First-principles data

- P42/mnm GeO2(100) on P4/nmm LaOF(001): r2SCAN+rVV10 interfacial work of separation 1.46 J m-2, shortest nearest-neighbour distance across the interface 1.88 Å, interfacial dipole energy 1.85 eV